First-principles data

compound & space group & case & method & remark & result \\
\hline
MoNbTi$_{6}$C$_{4}$ & R3m & neutral Nb-on-Ti antisite (NbTi) (site 2 of 2), supercell of 24 atoms & GGA-PBEsol & - & density of states within about 0.4 eV of the Fermi energy 0.726 states/eV per atom \\
MgSc6Ir5 & C2/m & - & r2SCAN meta-GGA & - & density of states within about 0.4 eV of the Fermi energy 0.338 states/eV per atom \\
Mg3Si2 & P4/mbm & - & AM05 & - & density of states within about 0.4 eV of the Fermi energy 0.292 states/eV per atom \\
InAg$_{2}$Zr & P4mm & neutral Ag-on-In antisite (AgIn), supercell of 32 atoms & HSE06 hybrid DFT & - & density of states within about 0.4 eV of the Fermi energy 0.509 states/eV per atom \\
Sn$_{3}$In$_{12}$Mg & P4/mmm & - & mBEEF & - & density of states within about 0.4 eV of the Fermi energy 0.414 states/eV per atom \\
AgPtNi$_{5}$Ir & I2$_{1}$2$_{1}$2$_{1}$ & - & r2SCAN meta-GGA & - & density of states within about 0.4 eV of the Fermi energy 1.009 states/eV per atom; spin polarization P close to the Fermi level -46.77 %; highest spin moment of any atom 0.921 μB \\
MoZrSe$_{3}$Te & P3m1 & - & DFT-LDA & - & density of states within about 0.4 eV of the Fermi energy 0.442 states/eV per atom \\
PtSeTe & P-3m1 & neutral Te-on-Se antisite, 24-atom cell & r²SCAN+D3(BJ) & - & density of states within about 0.4 eV of the Fermi energy 0.330 states/eV per atom \\
Ni$_{2}$Ru$_{2}$CoRh & Cm & - & HSE06 hybrid DFT & - & density of states within about 0.4 eV of the Fermi energy 0.529 states/eV per atom; spin polarization P close to the Fermi level 1.14 %; highest spin moment of any atom 2.279 μB \\
Ga$_{2}$Ti$_{5}$N$_{3}$ & R$\bar{3}$m & - & WC & - & density of states within about 0.4 eV of the Fermi energy 0.469 states/eV per atom \\
Mg9AgIn2 & P4/mmm & neutral Ag vacancy, 48-atom cell & r2SCAN meta-GGA & - & density of states within about 0.4 eV of the Fermi energy 0.387 states/eV per atom \\
CoY$_{2}$LaSr & P4/mmm & - & r2SCAN meta-GGA & - & density of states within about 0.4 eV of the Fermi energy 1.085 states/eV per atom \\
hafnium ditelluride (HfTe$_{2}$) & P6$_{3}$mc & neutral Hf self-interstitial (Hf$_{i}$), supercell of 24 atoms & DFT-LDA & - & density of states within about 0.4 eV of the Fermi energy 0.439 states/eV per atom \\
AlAu$_{5}$Mg$_{4}$ & P4/mmm & - & r2SCAN meta-GGA & doubtful & density of states within about 0.4 eV of the Fermi energy 0.235 states/eV per atom \\
Nb11W5 & Pm-3m & neutral Nb vacancy (next to 3 Nb and 5 W), 32-atom cell & r2SCAN meta-GGA & - & density of states within about 0.4 eV of the Fermi energy 0.926 states/eV per atom \\
ZrSeTe & Cm & substitutional Sb on the Te site (SbTe) (site 1 of 4), substituted fraction x = 1/12 & r²SCAN+D3(BJ)-ATM & - & density of states within about 0.4 eV of the Fermi energy 0.203 states/eV per atom \\
niobium ditelluride (NbTe$_{2}$) & P$\bar{6}$m2 & - & HSEsol & - & density of states within about 0.4 eV of the Fermi energy 0.661 states/eV per atom \\
Ir$_{8}$Nb$_{2}$PbMg$_{5}$ & P4/mmm & widely separated impurity pair & r²SCAN+SOC & doubtful: the average over energy may be far from the value at the Fermi level itself, and can even change the other way & density of states within about 0.4 eV of the Fermi energy 0.358 states/eV per atom \\
TaMgSrBaO$_{6}$ & F$\bar{4}$3m & substitutional K on the Sr site (KSr), substituted fraction x = 1/4 & HSE06 hybrid DFT & - & density of states within about 0.4 eV of the Fermi energy 0.545 states/eV per atom \\
Ni$_{3}$Sr & R$\bar{3}$m & - & r2SCAN meta-GGA & - & density of states within about 0.4 eV of the Fermi energy 0.863 states/eV per atom; spin polarization P close to the Fermi level -53.19 %; highest spin moment of any atom 0.494 μB \\
Y3Zn2Ga4 & C2/m & - & r²SCAN+SOC & - & density of states within about 0.4 eV of the Fermi energy 0.449 states/eV per atom \\
Nb2Pd & Fmmm & W substituting for Nb, 1 in 18 & r2SCAN meta-GGA & - & density of states within about 0.4 eV of the Fermi energy 0.683 states/eV per atom \\
Mo$_{2}$Ti$_{4}$Si$_{5}$ & C2/c & substitutional Sb on the Si site (SbSi) (next to 4 Mo, 3 Si and 3 Ti), substituted fraction x = 1/20 & r2SCAN meta-GGA & - & density of states within about 0.4 eV of the Fermi energy 0.470 states/eV per atom \\
NiCo$_{2}$FeSe$_{6}$ & R3 & neutral Ni-on-Co antisite (NiCo) (site 1 of 2), supercell of 30 atoms & r2SCAN meta-GGA & - & density of states within about 0.4 eV of the Fermi energy 0.577 states/eV per atom \\